DFT results

compound  case  theory  remark  result
niobium and nitrogen co-doped monoclinic Hf0.5Zr0.5O2 (P21/c) with cation-site and anion-site dopant fractions of 12.5% and 6.25% respectively  no applied stress, one SQS realization with cell contents Hf14Zr14Nb4O60N4  hybrid DFT (HSE06)  not checked against measurements  minimum pseudocubic lattice parameter 5.115 Å; pseudocubic lattice parameter b_pc, with a_pc ≤ b_pc ≤ c_pc 5.163 Å; long-axis lattice parameter of the pseudocubic cell 5.302 Å
K adatom on a free-standing 1H-MoSe2 monolayer containing a single top-layer Se vacancy  -  HSE06+rVV10 on r²SCAN+rVV10 geometries  not checked against measurements  penetration barrier from above, relative to the landing site 7.51 eV; energy barrier for penetration through the sheet from below, measured from the landing site 7.06 eV
amorphous phase of In-Ga-Zn-O with 1:2:1 cation stoichiometry  O atom (bonded to 1 In, 1 Ga and 2 Zn; 3.87 Å from the defect) at interstitial H (charge -1; as H on metal; nearest metals Ga at 1.6 Å, Zn at 2.1 Å, Ga at 2.7 Å, Ga at 3.1 Å and Ga at 3.2 Å)  LAK on r²SCAN geometries  such values missed their lab check; a learned potential made the glass; usually not the lowest form at this charge; includes a lasting rearrangement of the glass  ¹⁷O quadrupole coupling constant (C_Q) -2.42 MHz
amorphous Si2N2O substrate exposing 1.7 NH2, 3.4 OH and 3.4 NH sites per square nanometer  reaction N-H* + GeH4 → N-GeH3* + H2, cell footprint 1.18 nm², gas pressure set to 10 Pa  transition-state theory on HSE06-D3(BJ)//r²SCAN+rVV10  r2SCAN+rVV10 missed its lab check on sticking probabilities; its edge-sharing tetrahedra may be unusually reactive; one patch of a glass that a learned potential made; the slab has a lower form; with estimated vibrations  log10 of the net turnover frequency in s⁻¹ at 150 °C, neglecting competing reactions -17.2; log10 of the net turnover frequency in s⁻¹ at 250 °C, neglecting competing reactions -13.8; log10 of the net turnover frequency in s⁻¹ at 350 °C, neglecting competing reactions -11.4; log10 of the net turnover frequency in s⁻¹ at 450 °C, neglecting competing reactions -9.7
pristine W(110)  reaction [C5H7O2]* + Ru(EtCp)2 → EtCp* + [C5H7O2]Ru(EtCp)* (Ru(EtCp)2 = bis(ethylcyclopentadienyl)ruthenium) at a full inhibitor layer of acetylacetone (enol) (bound by Hacac → C5H7O2* + ½ H2; 2.7 per nm²), supercell area of 1.48 nm²  optB88-vdW//r²SCAN+rVV10  not checked against measurements; from a constrained structure, not a true saddle  E_TS relative to the separated reactants 4.44 eV; surface reaction barrier starting from the adsorbed state 5.40 eV
wurtzite AlN with Be on 2.08% of the cation sites and O on 2.08% of the anion sites  no applied stress, one SQS realization with cell contents Al47BeN47O  r²SCAN+rVV10  this method missed its lab check  basal-plane high-frequency permittivity ε_∞,11, 3 ∥ c 4.16; ε_zz^∞ (z ∥ c) 4.35
amorphous phase of In-Ga-Zn-O with 1:1:4 cation stoichiometry  O atom (bonded to 2 In and 1 Ga; 3.95 Å from the defect) at interstitial H (charge -1; as a hydroxyl; nearest metals Zn at 2.3 Å, In at 2.6 Å, Ga at 2.7 Å, In at 2.8 Å and Ga at 2.8 Å)  DFT (r2SCAN)  not checked against measurements; a learned potential made the glass; it may ionize in a larger cell; metals trap two of the electrons, and in HSE06 such forms are almost never as stable as charge +1; without the cell's charged background, about 0.2 eV higher per unit of positive charge; with the core hole its sign may differ  ΔE_B(O 1s, initial state) with respect to the pristine-film O average -0.34 eV; ΔE_B(O 1s, initial state) with respect to the same site in the defect-free cell -0.01 eV
reaction Ta(N(CH3)2)2(NH2)* → Ta(HN(CH3)2)(N(CH3)2)(NH)* on N-terminated ε-TaN(10-11)  -  harmonic transition-state theory on rev-vdW-DF2  this method missed its lab check on barriers  log10 of the rate constant of the forward reaction in s⁻¹ at 200 °C 3.0; log10 of the rate constant of the forward reaction in s⁻¹ at 300 °C 4.7; log10 of the rate constant of the forward reaction in s⁻¹ at 400 °C 5.9; lg(k_rev/s⁻¹) at 300 °C 3.8
aluminum (111) surface, bare before adsorption, with 29.0 × 10¹⁴ O atoms/cm² adsorbed  removal of one surface atom as AlO(g), cell area 0.83 nm²  r²SCAN+rVV10  not checked against measurements; a rebuilt layer, which a real surface needn't reach; an upper bound  minimum removal energy over the sites sampled, any ligands coming from the surface 8.14 eV
gas-phase dissociation SiMeF2⁻ → SiMeF + F⁻  -  ωB97M-V//ωB97X-D3(BJ)  not checked against measurements  ΔE_diss(0 K) 3.39 eV
gas-phase dissociative electron attachment e⁻ + MoMe(CO)3 → Mo(CO)3 + CH3⁻  -  r²SCAN-D4//ωB97X-D3(BJ)  not checked against measurements  thermochemical onset at 0 K 1.76 eV
isolated system of one neutral fluorine atom and one neutral chlorine atom  head-on impact, CM-frame energies, lowest electronic state obtained  scalar-relativistic CCSD(T)  not checked against measurements  distance of closest approach at 1000 eV 0.3509 Å; distance of closest approach at 3000 eV 0.2155 Å